Q: What does HSE06 + SOC give for the GaAs0.875P0.125/AlP0.75Sb0.25 interface (substrate: GaAs(001))?
A: The CBO (AlP0.75Sb0.25 − GaAs0.875P0.125) is -0.224 eV, the VBO (GaAs0.875P0.125 − AlP0.75Sb0.25) is 0.328 eV, the calculated band gap Eg of GaAs0.875P0.125 is 1.401 eV and the calculated band gap Eg of AlP0.75Sb0.25 is 1.504 eV.